Computed values

The reaction C2H5O* → C2H4O + H* at a full inhibitor layer of ethanol (bound by EtOH → C2H5O* + ½ H2; 5.9 per nm²) on clean Mo(110) (surface cell area 1.54 nm²) was studied in optB88-vdW//r2SCAN+rVV10 (remark: r2SCAN+rVV10 missed its lab check on layers' densities and losses), where its highest barrier measured from an on-path minimum equals 0.81 eV and its byproduct desorption energy, E_des equals 1.53 eV.